Computed values

An In atom (neighbours O at 2.07, 2.14, 2.20, 2.21 and 2.27 Å; H at 1.83 Å; nearest metal In at 3.04 Å; 1.83 Å from the defect) at an O vacancy holding two H (charge 0; as two H on metals; the missing O was bonded to 3 In; nearest metals In at 1.9 Å, In at 2.1 Å, In at 2.1 Å, In at 3.7 Å and In at 3.7 Å) in amorphous In-Ga oxide (In:Ga = 3:1) was studied in r2SCAN (remark: such values missed their lab check, which had only other elements; a learned potential made the glass), where its nuclear quadrupole interaction constant C_Q(¹¹⁵In) equals -211 MHz and its asymmetry η_Q of the quadrupole coupling tensor equals 0.59.
Within LAK on r2SCAN geometries, an In atom (bonded to 5 O and 1 H; to 6 O without the defect; 2.03 Å from the defect) at an O vacancy holding two H (charge +2; as one H on metal and a hydroxyl; the missing O was bonded to 3 In and 1 Ga; nearest metals Ga at 1.7 Å, In at 2.3 Å, In at 2.6 Å, In at 2.9 Å and In at 3.3 Å) in amorphous In-Ga-Zn oxide (In:Ga:Zn = 3:1:1) (remark: such values missed their lab check, which had only other elements; a learned potential made the glass) is found to have a nuclear quadrupole interaction constant C_Q(¹¹⁵In) of 198 MHz.